formula	symmetry	system	functional	remark	result
monoclinic ZrO2	#14	aluminum–nitrogen complex (Al_Zr–N_O), charge -1, spin 1/2, on the O site with 3 Zr at a mean 2.09 Å, about C1 symmetry, nucleus: N with 1 Al at 2.00 Å and 2 Zr at 2.20 to 2.22 Å, part of the defect and with the most spin	PBEsol on HSE06 geometries	this charge is never the stable one	isotropic ¹⁴N hyperfine coupling a 15.9 MHz; axial ¹⁴N hyperfine coupling b (A∥ = a + 2b) 34.3 MHz; quadrupole coupling eQVzz/h of ¹⁴N 5.83 MHz; net spin on the atom (in its Voronoi cell) 0.815 electrons
one He atom on free-standing monolayer 1H-MoS2 with O in place of one S of the upper face	-	at the transition state for passing through	HSE06-D3(BJ) on r2SCAN+rVV10 geometries	-	size of the largest atomic moment that opposes the main one (in its PAW sphere) 0.76 μB; size of the largest atomic moment (in its PAW sphere) 0.78 μB; computed gap between the filled and empty levels at Γ (in a periodic sheet of 81 atoms) 1.51 eV
Si(110) with one H on each top Si atom	-	etch step OH(g) → OH (on the site's own Si and its neighbour Si), with the surface's Si-Si parted (the first reaction of OH• near the Si-Si back bond of (*Si)(*SiH)2Si(OH)), 1.25 nm² slab cell	transition-state theory on r2SCAN+rVV10	this method missed its lab check on barriers; a barrierless path may exist; a lower path may exist; another bond may react more easily; semilocal DFT tends to lower or remove radicals' barriers	log10 of the rate constant of crossing the barrier in s⁻¹ (from the start of the path, 25 °C) 10.8; log10 of the rate constant of crossing the barrier in s⁻¹ (from the start of the path, 250 °C) 11.6; log10 of the rate constant of crossing the barrier in s⁻¹ (from the start of the path, 600 °C) 12.0
amorphous Ga-Zn-O with Ga:Zn = 1:5	-	Zn atom (bonded to 4 O; 3.86 Å from the defect) at an O vacancy holding one H (charge +1; as H on metal; the missing O was bonded to 1 Ga and 2 Zn; nearest metals Zn at 1.7 Å, Zn at 1.9 Å, Ga at 2.4 Å, Zn at 2.8 Å and Zn at 2.8 Å)	r2SCAN meta-GGA	not checked against measurements; a learned potential made the glass; without the cell's charged background, about 0.2 eV higher per unit of positive charge; with the core hole its sign may differ	initial-state Zn 1s binding-energy shift (relative to its element's mean in the defect-free film) -0.08 eV; initial-state Zn 1s binding-energy shift (relative to the same atom without the defect) 0.14 eV
SiBr3CH3 + Al(CH3)3 → SiBr2(CH3)2 + Al(CH3)2Br (gas-phase ligand exchange)	-	-	ωB97X-D3(BJ)	-	Si-C distance (new bond in the first product) 1.85 Å; Si-C Mayer bond order (new bond in the first product) 1.18; Hirshfeld charge on the Si in the first product 0.34 e; Al-Br distance (new bond in the second product) 2.27 Å; Al-Br Mayer bond order (new bond in the second product) 1.12; Hirshfeld charge on the Al in the second product 0.55 e
phosphorus occupying an indium lattice site near the interface of Al2O3 on In-terminated InP(001)	-	interface 1, upper (001) surface of InP, cation-terminated, adjoining Al2O3: site 0.9 Å within InP, bonded to 2 O + 2 P	TASK	one site in one model; includes a wider rearrangement of the stack; the same calculation in HSE06 missed its lab check	transition level above valence band of InP (+2/0) 0.99 eV
amorphous In-Ga oxide (In:Ga = 3:1)	-	O atom (bonded to 4 In at 2.14 to 2.32 Å), defect-free, quenched sample 8	r2SCAN meta-GGA	such values missed their lab check; a learned potential made the glass	quadrupole coupling C_Q of ¹⁷O -1.30 MHz; field-gradient asymmetry η 0.44
gaseous SnCl	-	name: tin monochloride	binary-encounter-Bethe (BEB) theory on G0W0 levels//ωB97X-D3(BJ)	this method missed its lab check	peak total electron-impact ionization cross section 8.60 Å²
CH3CHOH on F-precovered Rh(111) (9.9 F/nm²)	-	slab cell with a surface area of 1.01 nm²	rev-vdW-DF2	this method missed its lab check on clean surfaces; includes a transfer of charge that depends on the cell, and is probably overstated; it binds differently on the clean surface	change in adsorption energy from the clean surface (positive if weaker) -1.26 eV
zinc-blende GaAs	#216	arsenic–vacancy complex (As_Ga–v_Ga), M_tot = 0 μ_B at q = -1, M_tot = 1 μ_B at q = -2	HISS	such values missed their lab check	emission width at 0 K (hole capture at charge -2) 0.14 eV
HfZrO4	#7	lanthanum–magnesium complex (La_Hf–Mg_Hf), polar orthorhombic phase, Hf and Zr in alternate (001) planes, charge 0, spin 1/2, about C1 symmetry, nucleus: Zr with 7 O at 2.04 to 2.30 Å, 2.1 Å from the atom with the most spin	r2SCAN on HSE06 geometries	a lower, rearranged state exists; the isotropic part is numerically unsure by about 3 MHz; the isotropic part lacks core polarization; in a test radical the isotropic part was over 25% off the all-electron value	isotropic ⁹¹Zr hyperfine coupling a 8.65 MHz
wurtzite AlN	-	palladium replacing aluminum, M_tot = 2 μ_B at q = +1, M_tot = 3 μ_B at q = 0	r2SCAN meta-GGA	-	mass-weighted displacement ΔQ between the charge states (+1/0) 1.83 amu^½ Å; largest displacement of an atom between the charge states (+1/0) 0.21 Å
reaction Ru(C2H5)Cp(CO)2* + H* → Ru(C2H5)(CO)2* + CpH* on Ru(10-11)	-	-	harmonic transition-state theory on optB88-vdW//rev-vdW-DF2	the same calculation in rev-vdW-DF2 missed its lab check on barriers; the saddle is only one stage's, and another may be higher; DFT didn't follow the whole path	log10 of the forward rate constant in s⁻¹ (200 °C, per site at unit coverages) 4.6; log10 of the forward rate constant in s⁻¹ (300 °C, per site at unit coverages) 6.2; log10 of the forward rate constant in s⁻¹ (400 °C, per site at unit coverages) 7.3; log10 of the backward rate constant in s⁻¹ (300 °C, per site at unit coverages) -0.9
Rh_i in amorphous Ga2O3	-	mean of per-cell minimum-energy sites	r2SCAN+rVV10 on r2SCAN geometries	not checked against measurements; a learned potential made the glass	transition level above valence band (+3/+2) 0.89 eV; transition level above valence band (+2/+1) 1.58 eV
aqueous oxidation of the Si-P bond of Si(OH)3-PH2 (a cluster model of phosphorus-doped silicon) by HO2⁻	-	1 M etchant, +3 explicit H2O, multi-step oxidation	PBE0-D3(BJ)/SMD//B3LYP-D4	this method missed its lab check; the change with temperature is unreliable	log10 of the Eyring rate per bond in s⁻¹ (80 °C, 1 mol/L of etchant) 5.5
β-ZrF4(100) with one extra ZrF4 unit	-	reaction ZrBr* + 3 F* → ZrF3Br(g) at the added Zr atom (originally bonded to 6 F), 1.54 nm² slab cell	RPBE//r2SCAN+rVV10	not checked against measurements	desorption energy of the etch product -0.37 eV